Computed values

formula & space group & system & method & remark & result \\
\hline
InGaPAs & I2$_1$2$_1$2$_1$ & - & PBE & - & a-axis lattice constant 5.859 angstrom; b 5.862 angstrom; c 11.61 angstrom \\
Hf$_2$ZrTiN$_4$ & P2/m & oxygen on the nitrogen site (ON) (next to 3 Hf, 2 Ti and 1 Zr), 12.5% O-doped & r2SCAN & - & electronic density of states near the Fermi level (within about 0.4 eV) 0.311 states/eV per atom \\
YSc$_5$N$_6$ & C2/m & (100) facet, d$_{slab}$ = 14.6 Å & PBE & - & WF 2.94 eV \\
In$_5$As$_4$Sb & R3m & (11$\bar{2}$0) facet, d$_{slab}$ = 4.4 Å & LDA & doubtful: it includes the strain energy of another functional's geometry & surface energy 0.50 J/m^2 \\
WS$_2$ (tungsten disulphide) & - & neutral sulfur antisite on the tungsten site (SW) in a sheet, supercell size: 36 atoms & HSE06 & - & ionization potential 5.58 eV \\
PdCoO$_2$ delafossite & - & aluminum on the cobalt site (AlCo), 1 out of 7 & PBE & - & electronic density of states near the Fermi level (within about 0.4 eV) 0.309 states/eV per atom \\
TiGeSi$_2$N$_4$O$_2$ & P1 & - & PBE & - & average volume per atom 13.8 Å³/atom \\
alpha-ZrSi & Pnma & (100) surface, 6.9 Å film & r2SCAN & - & surface energy 2.43 J/m^2 \\
SnGeSSe$_3$ & - & aluminum on the germanium site (AlGe) in a sheet, 25% Al-doped & LAK & - & theoretical largest spacing between adjacent energy levels near the Fermi level 0.797 eV; theoretical HOMO-LUMO gap 0.000 eV \\
Co2GaAs & - & (001) film, about 9 Å thick (on the ordered crystal's own axes), with Fe for the outermost Co & PBEsol & - & electronic density of states near the Fermi level (within about 0.2 eV) 0.918 states/eV per atom; spin polarization ratio near the Fermi energy -42.20 %; maximum spin magnetic moment on a single atom 2.254 μB \\
MgZn$_3$O$_4$ & P3m1 & (11$\bar{2}$0) facet, d$_{slab}$ = 8.1 Å & PET-OMAD-S (machine-learned potential) & - & surface energy 1.15 J/m^2 \\
CoPt & - & (001) film, about 9 Å thick ({10-10} on the underlying hexagonal axes), with Rh for the outermost Pt & PBE & - & magnetization M 1.31 μB/atom \\
Pb$_2$MgSeTe$_2$ & I4mm & - & PBE & - & theoretical bandgap energy 0.27 eV \\
W$_2$MoS$_5$Se & Cm & - & PBE+D3(BJ) & doubtful & m$_e$* 0.58 m_0 \\
Co2Cu & C2/m & (001) surface, 11.3 Å film & PBE & - & WF 4.47 eV \\
Mg$_5$Se$_2$Te$_3$ & C2/m & manganese on the magnesium site (MnMg) (site 3 of 3), 1 out of 15 & LDA & - & net spin magnetic moment per cell 5 μB; maximum spin magnetic moment on a single atom 4.138 μB \\
MoSTe & P$\bar{3}$m1 & two-dimensional (2D) nanosheet, 2-layer slab & LDA & - & ionization potential 6.10 eV \\
W4S3Se4Te & P3m1 & Bi substituting for Se (site 3 of 4), 1 in 12 & r2SCAN+D3(BJ) & - & a-axis lattice constant 3.274 angstrom; c 26.30 angstrom; mean dopant–neighbour distance over the 3 closest atoms 2.875 angstrom; per-atom volume change ΔV/V$_0$ 1.376 % \\
C40 chromium disilicide & P6$_2$22 & (0001) facet, d$_{slab}$ = 10.6 Å & MACE-MPA-0 (machine-learned potential) & - & surface energy 1.65 J/m^2 \\
Cs2PtI6 & Fm-3m & neutral Cs vacancy, 36-atom cell & PBEsol & doubtful: the moment doesn't fit the electron count, so bands are partly filled on this k-mesh & net spin magnetic moment per cell 0.741 μB; maximum spin magnetic moment on a single atom 0.019 μB \\
W$_2$Mo$_2$S$_3$Se$_5$ & P3m1 & neutral tungsten antisite on the molybdenum site (WMo) (next to 3 S and 3 Se), supercell size: 36 atoms & PBE+D3(BJ) & - & theoretical largest spacing between adjacent energy levels near the Fermi level 0.588 eV; theoretical HOMO-LUMO gap 0.588 eV \\
Ta$_2$VN$_3$ & P3 & - & LDA & - & electronic density of states near the Fermi level (within about 0.4 eV) 0.198 states/eV per atom \\
PtInAl & I$\bar{4}$m2 & at a (001) biaxial strain of +3.6% & PBEsol & - & a-axis lattice constant 4.510 angstrom; c 5.903 angstrom \\
Ni3Sb & Pmmn & - & LDA (VWN) & - & electronic density of states near the Fermi level (within about 0.2 eV) 0.780 states/eV per atom \\